Relaxed structures from a DFT study of Hf on N's site in free-standing monolayer h-BN

They can include metastable forms and reference structures, such as a clean host or a free molecule. Learned potentials proposed many of the starting structures, and made any amorphous part.

A slab (B81HfN80, charge +2, net moment 1 μB), relaxed in r2SCAN+rVV10:
162
Lattice="22.4948 0 0 -11.2474 19.4811 0 0 0 16" pbc="T T F"
Hf 21.807 1.144 6.969
B 1.267 2.191 8.348
N 10.028 18.754 8.407
N 2.462 1.425 8.524
N 20.024 1.47 8.517
N 1.219 3.603 8.544
B -11.136 19.352 8.489
B 8.74 19.466 8.54
B 3.748 2.165 8.613
N 3.733 3.601 8.611
B 2.503 4.338 8.626
N 8.759 16.588 8.646
B 7.503 17.3 8.641
B 10.01 17.26 8.605
N 7.519 18.768 8.603
B 17.489 0.009 8.662
N 4.982 1.44 8.698
N 17.505 1.454 8.682
B 6.247 2.166 8.73
B 18.713 2.201 8.675
B -1.275 2.292 8.696
N 6.239 3.605 8.716
B 5 4.331 8.685
N 2.491 5.768 8.721
N 4.992 5.767 8.726
B 3.752 6.497 8.749
B 6.253 15.144 8.746
B 8.752 15.127 8.748
N 6.263 16.6 8.694
B 5.002 17.317 8.719
N 5.013 18.769 8.704
B -8.715 19.462 8.705
B 5.014 -0.001 8.776
B 7.504 0.002 8.814
B 10 0.003 8.823
B 12.498 0.004 8.802
B 14.995 0.007 8.75
N 7.49 1.444 8.775
N 9.995 1.445 8.808
N 12.498 1.447 8.807
N 15.001 1.449 8.772
B 8.746 2.166 8.79
B 11.244 2.168 8.816
B 13.74 2.171 8.81
B 16.232 2.179 8.767
N 8.742 3.607 8.788
N 11.243 3.608 8.83
N 13.744 3.61 8.845
N 16.243 3.614 8.834
N 18.742 3.619 8.827
B 7.496 4.329 8.763
B 9.993 4.33 8.821
B 0.008 4.375 8.759
N 0.001 5.784 8.846
N 7.492 5.769 8.782
N 9.992 5.77 8.842
B 1.259 6.513 8.805
B 6.249 6.493 8.772
B 8.745 6.491 8.826
N 3.747 7.933 8.799
N 6.245 7.932 8.804
N 8.744 7.932 8.849
B 2.506 8.666 8.84
B 5.001 8.658 8.811
B 7.497 8.653 8.834
N 5 10.099 8.83
N 7.497 10.096 8.845
B 3.754 10.825 8.845
B 6.25 10.818 8.833
N 3.754 12.268 8.839
N 6.252 12.264 8.82
N 8.748 12.259 8.85
B 5.003 12.985 8.814
B 7.5 12.976 8.815
N 2.508 14.436 8.835
N 5.007 14.434 8.782
N 7.504 14.427 8.767
N 10.001 14.42 8.816
B 11.252 15.119 8.849
B 3.755 15.153 8.793
N 1.258 16.601 8.829
N 3.761 16.602 8.765
N 11.254 16.579 8.77
B 0.004 17.32 8.844
B 2.503 17.321 8.79
N -9.957 18.709 8.8
N -7.493 18.755 8.807
N -4.999 18.761 8.831
N -2.498 18.762 8.839
N 0.004 18.764 8.822
N 2.508 18.766 8.778
N -1.262 3.659 8.885
B 12.489 4.332 8.858
B 14.982 4.338 8.872
B 17.473 4.349 8.878
B 19.959 4.38 8.922
N 12.492 5.772 8.892
N 14.991 5.774 8.927
B -1.255 6.517 8.946
B 11.241 6.492 8.883
B 13.737 6.496 8.931
N 1.252 7.941 8.858
N 11.243 7.933 8.909
B 0.004 8.67 8.926
B 9.994 8.652 8.888
B 12.491 8.654 8.95
N 0.003 10.105 8.938
N 2.503 10.103 8.863
N 9.995 10.095 8.898
B 1.255 10.829 8.9
B 8.747 10.812 8.867
B 11.245 10.811 8.933
N 1.255 12.27 8.894
N 11.247 12.257 8.925
B 0.005 12.992 8.92
B 2.505 12.991 8.856
B 9.998 12.968 8.868
N 0.006 14.435 8.897
N 12.499 14.419 8.94
B -1.244 15.155 8.913
B 1.255 15.156 8.854
N -8.735 16.571 8.945
N -6.245 16.593 8.946
N -3.747 16.597 8.917
N -1.245 16.599 8.88
B -7.484 17.301 8.914
B -4.99 17.315 8.901
B -2.494 17.319 8.88
B 12.522 17.255 8.871
N -2.51 5.793 8.973
N 17.49 5.778 8.956
B 16.232 6.503 8.966
B 18.727 6.518 8.987
N -3.754 7.946 9.014
N -1.249 7.943 8.971
N 13.742 7.935 8.965
N 16.242 7.939 9.003
B -2.504 8.671 9.005
B 14.988 8.659 8.998
B 17.486 8.668 9.02
N -5 10.104 9.031
N -2.498 10.106 9.007
N 12.494 10.096 8.966
N 14.994 10.099 9.015
B -3.75 10.828 9.021
B -1.247 10.83 8.973
B 13.744 10.814 8.998
B 16.244 10.821 9.029
N -6.247 12.263 9.028
N -3.746 12.268 9.012
N -1.245 12.27 8.962
N 13.747 12.259 9
B -4.996 12.985 9.016
B -2.496 12.991 8.98
B 12.498 12.968 8.96
B 15 12.974 9.014
N -7.492 14.419 9.002
N -4.995 14.43 8.995
N -2.495 14.434 8.955
B -6.241 15.143 8.988
B 13.758 15.121 8.969
B -3.743 15.152 8.96

A slab (B81HfN80, charge +2, net moment 1 μB), relaxed in r2SCAN+rVV10:
162
Lattice="22.4948 0 0 -11.2474 19.4811 0 0 0 16" pbc="T T F"
Hf 0.026 0.82 6.939
B 1.38 2.257 8.028
N 2.55 1.47 8.313
N 1.293 3.639 8.289
B 0.026 4.336 8.411
B 2.538 0.042 8.484
B 21.178 2.135 8.478
B 3.813 2.2 8.506
N -1.219 3.555 8.476
N 3.781 3.628 8.539
B 2.548 4.366 8.495
N 0.01 5.755 8.53
N -10.046 18.828 8.541
B 5.019 0.016 8.642
N 5.02 1.456 8.636
B 19.994 4.315 8.596
N -2.488 5.745 8.604
N 2.518 5.784 8.616
B -1.245 6.488 8.595
B 1.264 6.5 8.607
N -8.769 16.62 8.606
B -7.499 17.324 8.623
B 12.481 17.304 8.621
N -7.509 18.781 8.585
N 19.976 1.418 8.716
B 6.278 2.181 8.743
N 18.752 3.593 8.695
B 5.034 4.352 8.691
N 17.502 5.763 8.725
B 3.771 6.51 8.728
B 18.747 6.485 8.668
N -3.744 7.923 8.674
N -1.246 7.921 8.651
N 1.254 7.93 8.692
N 16.25 7.932 8.742
B -4.998 8.654 8.705
B -2.499 8.653 8.675
B 0.003 8.656 8.698
N -4.999 10.097 8.7
N -2.5 10.093 8.705
N 14.998 10.101 8.743
B -6.249 10.821 8.712
B -3.75 10.82 8.707
N -6.254 12.269 8.697
N -3.754 12.265 8.721
N 13.744 12.269 8.731
B -5.002 12.987 8.707
B 14.993 12.987 8.697
N -7.51 14.442 8.668
N -5.009 14.437 8.708
N 12.49 14.437 8.713
B -6.253 15.155 8.679
B 13.739 15.15 8.662
N -6.263 16.609 8.668
N 11.237 16.605 8.733
B -4.998 17.322 8.72
N -5.002 18.769 8.719
B 7.507 0.008 8.801
N 7.507 1.449 8.817
B 18.706 2.167 8.775
N 6.266 3.618 8.763
B 17.488 4.33 8.762
N 5.015 5.783 8.757
N 15.002 5.771 8.835
B 6.267 6.505 8.845
B 16.246 6.493 8.769
N 3.757 7.941 8.799
N 13.752 7.937 8.824
B 2.506 8.66 8.78
B 12.502 8.659 8.848
B 14.998 8.657 8.771
N -0.001 10.093 8.758
N 2.499 10.097 8.846
N 12.5 10.103 8.819
B -1.252 10.819 8.751
B 1.248 10.819 8.83
B 11.251 10.819 8.85
B 13.748 10.82 8.765
N -1.254 12.262 8.792
N 11.248 12.268 8.823
B -2.504 12.986 8.769
B 12.496 12.98 8.756
N -2.508 14.431 8.797
B 11.242 15.133 8.768
B -3.754 15.153 8.758
N -3.759 16.601 8.773
B -2.503 17.319 8.844
B 9.997 0.003 8.926
N 10 1.446 8.934
N 17.487 1.438 8.903
B 8.76 2.172 8.887
B 16.228 2.168 8.921
N 8.757 3.613 8.897
N 13.751 3.609 8.938
N 16.25 3.605 8.855
B 7.518 4.341 8.85
B 10.008 4.336 8.93
B 12.5 4.334 8.937
B 14.993 4.333 8.879
N 7.51 5.779 8.875
N 10.006 5.777 8.926
N 12.504 5.775 8.907
B 8.761 6.5 8.913
B 11.255 6.498 8.913
B 13.75 6.496 8.858
N 6.257 7.942 8.889
N 8.756 7.941 8.922
N 11.254 7.94 8.894
B 5.008 8.663 8.874
B 7.508 8.662 8.923
B 10.005 8.66 8.909
N 5.001 10.101 8.922
N 7.503 10.103 8.944
N 10.003 10.104 8.9
B 3.749 10.82 8.914
B 8.752 10.819 8.929
N 1.245 12.261 8.885
N 8.75 12.266 8.931
B -0.005 12.984 8.861
B 9.997 12.976 8.874
N -0.007 14.428 8.903
N 9.996 14.431 8.859
B 8.738 15.128 8.936
B -1.256 15.151 8.866
N -1.258 16.596 8.894
N 8.739 16.586 8.945
B 9.975 17.268 8.865
N -2.503 18.763 8.862
N 9.976 18.751 8.895
B 11.189 19.447 8.908
B 8.687 19.467 8.89
B 12.489 0.002 9.005
B 14.979 0.001 9.027
B 17.464 -0.002 8.983
N 12.496 1.444 8.992
N 14.993 1.443 8.987
B 11.249 2.169 8.964
B 13.74 2.169 8.977
N 11.253 3.611 8.952
B 6.251 10.82 8.955
N 3.746 12.262 8.964
N 6.248 12.263 8.987
B 2.493 12.982 8.952
B 4.994 12.979 9.001
B 7.495 12.975 8.975
N 2.493 14.426 8.995
N 4.994 14.426 9.037
N 7.495 14.425 8.993
B 1.241 15.148 8.969
B 3.739 15.145 9.037
B 6.239 15.138 9.036
N 1.242 16.593 8.997
B -0.008 17.316 8.958
B 2.488 17.314 9.036
B 7.476 17.296 9.013
N -0.005 18.76 8.972
N 2.492 18.759 9.035
N 4.989 18.758 9.039
N 7.482 18.752 8.985
N 3.742 16.592 9.058
N 6.242 16.589 9.055
B 4.982 17.31 9.061

A slab (B81HfN80, charge +2, net moment 1 μB), relaxed in r2SCAN+rVV10:
162
Lattice="22.4948 0 0 -11.2474 19.4811 0 0 0 16" pbc="T T F"
N 5.001 10.103 6.837
B 3.751 10.826 6.839
B 6.252 10.821 6.838
N 3.747 12.267 6.838
N 6.248 12.263 6.836
B 4.997 12.984 6.838
B 3.768 6.515 6.93
B 6.262 6.501 6.93
B 8.758 6.496 6.947
N 1.251 7.942 6.93
N 3.755 7.944 6.878
N 6.254 7.938 6.88
N 8.753 7.935 6.911
B 2.505 8.669 6.881
B 5.009 8.666 6.86
B 7.507 8.658 6.878
B 10.004 8.655 6.926
N -0.003 10.103 6.927
N 2.499 10.104 6.859
N 7.502 10.099 6.857
N 10.002 10.098 6.912
B 1.248 10.828 6.884
B 8.752 10.816 6.879
B 11.251 10.813 6.949
N -1.255 12.268 6.947
N 1.246 12.268 6.88
N 8.75 12.261 6.88
B -0.004 12.991 6.915
B 2.496 12.989 6.861
B 7.497 12.975 6.859
B 9.998 12.972 6.931
N -0.006 14.434 6.927
N 2.496 14.433 6.878
N 4.996 14.429 6.856
N 7.495 14.422 6.876
B 6.242 15.142 6.878
B 8.739 15.125 6.928
B 1.245 15.154 6.913
B 3.744 15.151 6.881
N 1.245 16.598 6.943
N 3.746 16.596 6.922
N 6.245 16.591 6.925
B 9.997 0.004 7.032
B 12.494 0.003 7.009
B 14.989 0.001 7.032
N 9.997 1.446 7.037
N 12.5 1.445 7.033
B 11.251 2.168 7.03
N 8.751 3.61 7.026
N 11.252 3.608 7.025
B 7.512 4.337 7.02
B 10.006 4.332 7.007
B 12.501 4.33 7.038
N 2.512 5.792 6.972
N 5.005 5.776 6.965
N 7.504 5.774 6.962
N 10.003 5.772 6.978
N 12.503 5.77 7.024
B 1.258 6.516 6.987
B 11.254 6.493 6.986
B 13.75 6.492 7.045
N -1.251 7.939 7.03
N 11.252 7.934 6.965
N 13.751 7.933 7.026
B -2.504 8.664 7.038
B -0.001 8.668 6.958
B 12.501 8.653 6.988
B 14.998 8.654 7.042
N -4.999 10.098 7.039
N -2.502 10.102 7.001
N 12.5 10.097 6.981
N 14.998 10.097 7.03
B -3.753 10.824 7.016
B -1.254 10.827 6.956
B 13.748 10.814 7.011
B 16.245 10.819 7.036
N -6.252 12.265 7.043
N -3.754 12.267 7.01
N 11.249 12.261 6.964
N 13.746 12.262 7.031
B -5.002 12.986 7.037
B -2.504 12.99 6.982
B 12.497 12.972 7.022
N -2.507 14.435 6.994
N 9.998 14.423 6.964
B -3.754 15.153 7.04
B -1.255 15.155 6.969
N -1.257 16.6 6.992
N 8.737 16.575 6.969
B -2.503 17.32 7.038
B -0.004 17.32 6.978
B 2.493 17.318 6.951
B 4.99 17.313 6.953
B 7.483 17.298 6.982
N -0.004 18.763 7.004
N 2.498 18.762 6.995
N 4.997 18.759 7.024
B 7.502 0.006 7.107
N 7.494 1.448 7.101
N 15.003 1.443 7.079
B 6.262 2.178 7.141
B 8.754 2.171 7.052
B 13.748 2.166 7.06
B 16.244 2.165 7.139
N 6.252 3.613 7.084
N 13.753 3.607 7.07
B 5.02 4.346 7.068
B 14.998 4.33 7.105
B 2.534 4.379 7.092
N 0.002 5.786 7.094
N 15.003 5.769 7.09
B -3.751 6.495 7.143
B -1.254 6.512 7.103
B 16.246 6.493 7.107
N -3.746 7.931 7.085
N 16.25 7.932 7.075
B -5 8.657 7.066
B 14.995 12.979 7.057
N -7.505 14.432 7.105
N -5.007 14.434 7.062
N 12.495 14.425 7.086
B -6.252 15.146 7.109
B 11.244 15.125 7.068
B 13.742 15.134 7.143
N -3.76 16.601 7.066
B -5 17.317 7.127
B 9.972 17.262 7.087
N -2.506 18.765 7.058
N 7.487 18.751 7.088
B 6.23 19.476 7.098
B 5.01 0.007 7.234
N 17.509 1.438 7.182
N 3.755 3.618 7.181
N 16.256 3.604 7.156
N 1.27 3.674 7.212
B 17.494 4.33 7.196
B 0.011 4.38 7.227
N -2.489 5.763 7.186
N 17.504 5.765 7.159
N -6.26 16.6 7.16
N 11.241 16.586 7.179
B -7.498 17.304 7.234
N 9.95 18.71 7.205
N -5.009 18.767 7.159
B 8.709 19.446 7.222
N 4.991 1.452 7.253
B 3.784 2.199 7.334
B 18.737 2.165 7.276
N 18.762 3.598 7.276
B -2.504 4.336 7.278
N -8.76 16.597 7.254
B 12.484 17.27 7.331
N -7.509 18.766 7.286
N 20.027 1.418 7.369
N -1.211 3.592 7.372
B -8.73 19.471 7.386
B 21.195 2.192 7.462
N 2.481 1.454 7.571
N -10.017 18.771 7.566
B 11.096 19.353 7.642
B 1.287 2.362 7.652
Hf 0.939 0.898 9.164

A slab (B81HfN80, charge +2, net moment 3 μB), relaxed in r2SCAN+rVV10:
162
Lattice="22.4948 0 0 -11.2474 19.4811 0 0 0 16" pbc="T T F"
B 2.522 4.361 7.049
N 2.501 5.778 7.009
N 5.001 5.774 7.03
B 1.251 6.508 7.041
B 3.762 6.508 6.999
B 6.259 6.5 7.023
N 1.248 7.936 7.025
N 3.751 7.939 6.974
N 6.251 7.937 6.984
N 8.751 7.936 7.032
B 2.502 8.665 6.987
B 5.005 8.663 6.966
B 7.504 8.659 6.992
N 2.498 10.101 6.985
N 5 10.102 6.953
N 7.5 10.1 6.972
N 10 10.099 7.034
B 1.248 10.826 7.024
B 3.75 10.825 6.965
B 6.251 10.822 6.955
B 8.751 10.817 6.994
N 1.247 12.266 7.034
N 3.748 12.266 6.974
N 6.249 12.265 6.955
N 8.749 12.264 6.988
B 2.497 12.989 7.01
B 4.998 12.986 6.966
B 7.497 12.979 6.969
B 9.997 12.975 7.028
N 2.498 14.432 7.034
N 4.998 14.432 6.986
N 7.497 14.428 6.978
N 9.998 14.428 7.036
B 6.244 15.147 6.99
B 8.742 15.134 7.004
B 3.746 15.152 7.025
N 6.248 16.597 7.028
N 8.744 16.59 7.014
B 7.486 17.308 7.044
N 1.242 3.632 7.056
N 3.747 3.611 7.145
B 5.017 4.344 7.105
B 7.51 4.337 7.122
B 10.004 4.333 7.148
N -0.003 5.774 7.137
N 7.501 5.773 7.067
N 10 5.773 7.114
B 8.756 6.497 7.068
B 11.251 6.494 7.13
N 11.25 7.936 7.103
B -0.003 8.665 7.079
B 10.002 8.656 7.054
B 12.499 8.655 7.132
N -0.002 10.1 7.069
N 12.498 10.099 7.118
B -1.253 10.825 7.114
B 11.249 10.815 7.072
N -1.253 12.266 7.115
N 11.248 12.263 7.073
B -0.002 12.989 7.081
B 12.496 12.974 7.128
N -0.003 14.432 7.101
B 11.244 15.13 7.111
B -1.251 15.153 7.146
B 1.247 15.153 7.081
N 1.248 16.598 7.114
N 3.749 16.598 7.069
B 2.496 17.318 7.113
B 4.992 17.316 7.08
B 9.981 17.281 7.054
N 7.495 18.761 7.138
N 9.973 18.754 7.059
B 7.506 0.005 7.236
B 10 0.004 7.197
B 12.496 0.003 7.179
B 14.99 0.003 7.182
B 17.481 0.001 7.197
N 7.496 1.448 7.216
N 9.998 1.446 7.194
N 12.499 1.445 7.199
N 15.002 1.445 7.229
B 6.264 2.176 7.212
B 8.756 2.171 7.187
B 11.25 2.168 7.191
B 13.746 2.168 7.22
N 6.249 3.612 7.152
N 8.75 3.61 7.154
N 11.25 3.609 7.18
N 13.75 3.608 7.23
B 12.499 4.332 7.195
B -0.009 4.362 7.198
N 12.5 5.772 7.178
N 14.999 5.771 7.248
B -1.258 6.507 7.196
B 13.747 6.494 7.201
N -3.748 7.932 7.231
N -1.251 7.935 7.154
N 13.748 7.935 7.179
N 16.248 7.934 7.232
B -2.505 8.662 7.183
B 14.995 8.656 7.198
B 17.493 8.657 7.223
N -5 10.098 7.203
N -2.501 10.1 7.16
N 14.996 10.099 7.184
B -3.752 10.823 7.182
B 13.747 10.816 7.153
B 16.245 10.818 7.196
N -6.251 12.264 7.199
N -3.752 12.266 7.18
N 13.745 12.263 7.16
B -5.001 12.983 7.2
B -2.502 12.987 7.155
B 14.995 12.978 7.193
N -7.503 14.43 7.222
N -5.004 14.431 7.22
N -2.504 14.432 7.17
N 12.494 14.428 7.159
B -6.249 15.143 7.24
B 13.745 15.133 7.218
B -3.75 15.15 7.207
N -3.755 16.598 7.226
N -1.253 16.598 7.169
N 11.243 16.596 7.15
B -2.498 17.318 7.205
B -0.001 17.319 7.154
N -2.502 18.764 7.216
N -0.001 18.762 7.177
N 2.5 18.762 7.159
N 4.999 18.762 7.154
B 8.715 19.473 7.199
B 5.015 0.003 7.285
N 4.993 1.449 7.276
N 17.507 1.442 7.285
B 3.783 2.192 7.267
B 16.242 2.168 7.273
B 1.301 2.262 7.253
N 16.252 3.606 7.299
B 14.994 4.332 7.26
B 17.49 4.333 7.328
N -2.493 5.763 7.285
N 17.5 5.768 7.3
B 16.243 6.495 7.261
B 18.741 6.496 7.273
N -8.756 16.597 7.281
N -6.255 16.597 7.27
B -7.493 17.301 7.288
B -4.995 17.315 7.256
B 12.49 17.274 7.272
N -7.502 18.762 7.301
N -5.003 18.765 7.268
B 11.188 19.389 7.255
B -8.721 19.465 7.289
N 2.475 1.443 7.352
N 20.023 1.427 7.411
B 18.736 2.169 7.361
N -1.222 3.592 7.411
N 18.757 3.601 7.384
B 19.988 4.335 7.361
N -10.01 18.781 7.355
B 21.209 2.185 7.571
Hf 0.68 1.052 9.047

A slab (B81HfN80, net moment 1 μB), relaxed in r2SCAN+rVV10:
162
Lattice="22.4948 0 0 -11.2474 19.4811 0 0 0 16" pbc="T T F"
Hf -0.001 1.32 6.705
B 1.37 2.187 8.282
B 21.126 2.187 8.284
B 0 -0.002 8.576
N 2.55 1.443 8.713
N 19.946 1.443 8.717
N -1.263 3.601 8.674
N 1.263 3.6 8.673
B 0 4.31 8.739
B 2.524 0.011 8.833
B 19.972 0.011 8.834
N -9.991 18.773 8.798
N 9.991 18.773 8.797
B 3.773 2.165 8.931
B 18.722 2.165 8.935
N 3.761 3.609 8.948
B 2.501 4.32 8.893
B 19.995 4.32 8.894
N 0 5.753 8.929
N 18.734 3.609 8.951
N -2.499 5.762 9.013
N 2.5 5.762 9.015
B -1.247 6.479 9.012
B 1.247 6.479 9.013
N 11.248 16.608 8.981
B -9.995 17.329 8.953
B 9.995 17.329 8.952
N -7.491 18.763 9.019
N 7.492 18.763 9.02
B 5.007 0.003 9.098
B 17.488 0.002 9.1
N 5.013 1.443 9.088
N 17.483 1.443 9.092
B 5.002 4.329 9.08
B 17.493 4.329 9.08
N 5.001 5.771 9.123
N 17.495 5.771 9.119
B -3.746 6.486 9.095
B 3.747 6.486 9.1
N -3.748 7.931 9.142
N -1.248 7.925 9.096
N 1.249 7.924 9.099
B -2.496 8.649 9.141
B 0 8.648 9.122
B 2.497 8.649 9.147
N 9.999 14.44 9.12
N 12.496 14.44 9.12
B -8.748 15.16 9.117
B 8.749 15.16 9.116
B 11.248 15.163 9.077
N -8.749 16.605 9.054
N 8.749 16.604 9.052
B -7.495 17.322 9.081
B 7.496 17.322 9.081
B 7.502 0 9.231
B 14.994 0 9.232
N 7.504 1.443 9.228
N 14.992 1.443 9.23
B 6.257 2.166 9.163
B 16.239 2.166 9.165
N 6.253 3.609 9.156
N 16.242 3.609 9.157
B 7.5 4.33 9.211
B 14.995 4.33 9.21
N 7.5 5.774 9.214
N 14.996 5.774 9.21
B 6.248 6.493 9.184
B 8.748 6.496 9.24
B 13.747 6.496 9.236
B 16.247 6.493 9.177
N 3.748 7.93 9.15
N 6.249 7.937 9.204
N 8.748 7.94 9.238
N 11.248 7.94 9.248
N 13.747 7.94 9.231
N 16.247 7.937 9.194
B -4.997 8.655 9.18
B 4.997 8.655 9.19
B 7.498 8.66 9.224
B 9.998 8.662 9.24
B 12.497 8.662 9.236
B 14.997 8.66 9.215
N -4.998 10.099 9.2
N -2.498 10.094 9.182
N 0 10.093 9.174
N 2.499 10.094 9.188
N 4.998 10.099 9.21
N 7.499 10.104 9.224
N 9.998 10.106 9.227
N 12.497 10.106 9.223
N 14.997 10.104 9.215
B -6.247 10.823 9.21
B -3.747 10.818 9.202
B -1.249 10.816 9.194
B 1.249 10.816 9.197
B 3.748 10.818 9.209
B 6.248 10.823 9.218
B 8.748 10.827 9.218
B 11.248 10.828 9.214
B 13.747 10.827 9.212
N -6.249 12.268 9.21
N -3.749 12.263 9.222
N -1.249 12.26 9.226
N 1.25 12.26 9.227
N 3.749 12.263 9.225
N 6.249 12.268 9.215
N 8.749 12.271 9.197
N 11.248 12.273 9.185
N 13.746 12.272 9.193
B -7.498 12.992 9.192
B -4.998 12.987 9.218
B -2.498 12.984 9.234
B 0 12.982 9.239
B 2.499 12.983 9.235
B 4.998 12.987 9.221
B 7.499 12.992 9.195
B 9.998 12.995 9.17
B 12.497 12.995 9.168
N -7.5 14.436 9.168
N -4.999 14.431 9.219
N 2.5 14.427 9.25
N 5 14.431 9.218
N 7.5 14.436 9.168
B -6.248 15.155 9.185
B -3.748 15.151 9.238
B 3.749 15.151 9.237
B 6.249 15.155 9.184
N -6.248 16.598 9.163
N -3.748 16.594 9.24
N 3.749 16.594 9.238
N 6.249 16.598 9.161
B -4.997 17.317 9.197
B 4.997 17.317 9.196
N -4.995 18.76 9.185
N 4.996 18.76 9.185
B 9.999 0 9.287
B 12.497 0 9.287
N 9.999 1.443 9.286
N 12.496 1.443 9.287
B 8.751 2.166 9.259
B 11.248 2.166 9.288
B 13.744 2.166 9.26
N 8.75 3.609 9.253
N 11.248 3.609 9.281
N 13.746 3.609 9.253
B 9.998 4.331 9.268
B 12.497 4.331 9.267
N 9.998 5.775 9.26
N 12.497 5.775 9.258
B 11.248 6.497 9.258
N -2.499 14.428 9.251
N 0 14.426 9.261
B -1.249 15.149 9.265
B 1.25 15.149 9.264
N -1.249 16.592 9.279
N 1.25 16.592 9.278
B -2.498 17.315 9.265
B 0 17.315 9.286
B 2.499 17.315 9.264
N -2.498 18.758 9.269
N 0 18.758 9.295
N 2.498 18.758 9.269

A slab (B81HfN80, net moment 3 μB), relaxed in r2SCAN+rVV10:
162
Lattice="22.4948 0 0 -11.2474 19.4811 0 0 0 16" pbc="T T F"
Hf -0.013 1.397 6.683
B 1.418 2.276 8.166
B 22.4 0.008 8.606
N 2.553 1.473 8.624
B 21.216 2.08 8.593
N 1.302 3.644 8.662
B 2.495 0.042 8.761
N -1.215 3.544 8.777
B 0.035 4.308 8.785
N -10.037 18.818 8.779
N 19.97 1.414 8.896
B 3.778 2.181 8.884
N 3.779 3.625 8.945
B -2.471 4.287 8.919
B 2.528 4.347 8.912
B -10.02 17.36 8.938
N 9.96 18.749 8.941
N -7.513 18.783 8.936
B 4.994 0.013 9.024
N 5.013 1.453 9.043
B 18.735 2.15 9.017
N 18.757 3.589 8.985
N -2.481 5.739 8.976
N 0.012 5.749 8.965
B -3.732 6.471 9.026
B -1.236 6.471 9.004
B -8.759 15.177 9.039
N -8.768 16.626 8.982
N 11.238 16.613 9.028
B -7.511 17.341 8.99
B 8.709 19.458 8.996
N 17.488 1.434 9.142
B 6.258 2.172 9.143
N 16.253 3.602 9.135
B 5.015 4.338 9.105
B 17.507 4.317 9.06
N 2.515 5.78 9.079
N 15.005 5.769 9.143
N 17.506 5.76 9.053
B 1.258 6.483 9.059
B 16.256 6.487 9.095
N -3.74 7.919 9.05
N -1.244 7.918 9.068
N 1.252 7.928 9.138
N 16.253 7.931 9.087
B -4.99 8.649 9.07
B -2.493 8.644 9.072
B 0.002 8.647 9.123
B 15.003 8.658 9.114
N -4.996 10.096 9.076
N -2.498 10.091 9.101
N 14.999 10.103 9.101
B -6.246 10.824 9.084
B -3.748 10.818 9.093
B -1.251 10.815 9.145
B 13.75 10.829 9.121
N -6.252 12.271 9.078
N -3.753 12.264 9.106
N 13.746 12.274 9.1
B -7.502 12.999 9.077
B -5.002 12.991 9.091
B -2.504 12.985 9.146
B 12.497 12.999 9.118
N -7.508 14.447 9.055
N -5.007 14.437 9.094
N 12.492 14.445 9.08
B -6.257 15.165 9.066
B -3.756 15.155 9.134
B 11.243 15.167 9.099
N -6.262 16.61 9.052
N -3.758 16.599 9.145
B -5.008 17.325 9.1
B 9.98 17.314 9.067
N -5.006 18.767 9.105
B 7.494 0.004 9.175
N 7.503 1.446 9.199
N 14.993 1.44 9.241
B 8.751 2.167 9.244
B 13.746 2.164 9.25
B 16.243 2.16 9.177
N 6.262 3.614 9.169
N 13.752 3.607 9.223
B 7.508 4.334 9.233
B 12.503 4.33 9.239
B 15.004 4.326 9.169
N 5.011 5.78 9.184
N 12.505 5.774 9.219
B 3.76 6.498 9.171
B 6.258 6.499 9.245
B 11.255 6.497 9.238
B 13.755 6.494 9.173
N 3.754 7.939 9.23
N 11.255 7.941 9.225
N 13.754 7.938 9.154
B 2.5 8.652 9.207
B 10.005 8.663 9.248
B 12.504 8.662 9.182
N -0.001 10.092 9.165
N 2.498 10.096 9.244
N 10.003 10.107 9.239
N 12.502 10.106 9.163
B 1.247 10.816 9.219
B 11.252 10.829 9.193
N -1.254 12.26 9.171
N 1.244 12.26 9.245
N 11.249 12.274 9.172
B -0.006 12.982 9.219
B 9.999 12.995 9.205
N -2.507 14.43 9.164
N -0.008 14.426 9.24
N 9.997 14.439 9.18
B -1.257 15.15 9.212
B 8.742 15.151 9.22
N -1.258 16.594 9.23
N 8.736 16.592 9.187
B -2.507 17.318 9.198
B 7.484 17.306 9.215
N 7.475 18.747 9.156
N -2.505 18.761 9.216
B 6.231 19.474 9.192
B 9.993 0 9.255
B 12.491 -0.001 9.286
N 9.999 1.444 9.266
N 12.496 1.442 9.277
B 11.248 2.165 9.272
N 8.756 3.611 9.258
N 11.253 3.609 9.266
B 10.005 4.332 9.266
N 7.508 5.777 9.256
N 10.006 5.776 9.264
B 8.756 6.498 9.268
N 6.255 7.942 9.278
N 8.756 7.942 9.274
B 5.003 8.66 9.271
B 7.505 8.662 9.284
N 5 10.102 9.294
N 7.503 10.105 9.291
B 3.747 10.819 9.282
B 6.25 10.823 9.3
B 8.752 10.827 9.265
N 3.745 12.262 9.3
N 6.247 12.266 9.307
N 8.75 12.271 9.258
B 2.493 12.982 9.284
B 4.994 12.983 9.312
B 7.497 12.987 9.284
N 2.492 14.425 9.299
N 4.992 14.426 9.317
N 7.494 14.429 9.278
B 1.242 15.147 9.278
B 3.741 15.146 9.313
B 6.241 15.146 9.298
N 1.241 16.591 9.289
N 3.74 16.59 9.312
N 6.237 16.588 9.283
B -0.008 17.314 9.267
B 2.49 17.313 9.302
B 4.988 17.31 9.291
N -0.006 18.758 9.277
N 2.492 18.756 9.295
N 4.987 18.754 9.264
B 3.74 19.478 9.271
